Calculated properties

- wurtzite CdS (P63mc, #186), chromium interstitial defect: HSE06 r_min(Cr–S), charge state q = +2 2.55 angstrom, r_min(Cr–S), charge state q = +1 2.48 angstrom